Calculated properties

At the DFT-PBEsol level, the Nb$_2$GeS(010) surface (Imm2) (film 6.9 angstroms in thickness) shows a mean NN distance of 2.508 Å, a vertical distance between the film's topmost and bottommost nuclei of 5.702 Å and a shortest interatomic distance of 2.460 Å.
At the DFT-r2SCAN level, Ti$_4$CN$_3$ (R-3m) shows a formation energy per atom of -1.76 eV/atom.
At the PET-OMat-S (machine-learned potential) level, AgP2BiSe6 (P21) shows a bulk modulus K of 14 GPa.
According to r2SCAN+rVV10, ZrSnS$_4$ (P2/m) (remark: doubtful: it includes the strain energy of another functional's geometry) has a formation energy per atom of -1.16 eV/atom.